Compound	Space group	Functional	Volume [Å³/atom]
Ga2Te5 (digallium pentatelluride)	I4/m	PET-OMat-S (machine-learned potential)	34